DFT results

Compound  Case  Method  Remark  Result
Cl substituting for Si at the coincidence interface of C54 TiSi2(001) with two sheets of graphene  most stable site, one solute atom per 0.59 nm², matched at 1:4 surface cells, rotated by 0.1°, graphene strained by -2.8% and -3.4%, with a the shortest axis and c the longest  r2SCAN+rVV10  an idealized interface, with no sites tried inside the graphene  distance from the Cl solute to the nearest Ti atom 2.46 Å; distance from the Cl solute to the nearest Si atom 2.82 Å; distance from the Cl solute to the nearest C atom 3.14 Å; Bader charge on the Cl solute atom -0.75 e; Voronoi volume V$_{V}$ of solute Cl 19.9 Å^3
Cl substituting for Ti at the coincidence interface of C54 TiSi2(001) with Ti-terminated TiN(111)  most stable site, one solute atom per 1.38 nm², matched at 7:19 surface cells, rotated by 4.2°, TiN strained by -3.1% and -3.6%, with a the shortest axis and c the longest  r2SCAN  an idealized interface, with no sites tried inside the TiN; the host has moments that may be an artifact; the interface was relaxed in a higher electronic state  distance from the Cl solute to the nearest Ti atom 2.28 Å; distance from the Cl solute to the nearest Si atom 2.85 Å; Bader charge on the Cl solute atom -0.83 e; Hirshfeld magnetic moment on the Cl solute atom 0.00 Bohr magnetons; Voronoi volume V$_{V}$ of solute Cl 17.9 Å^3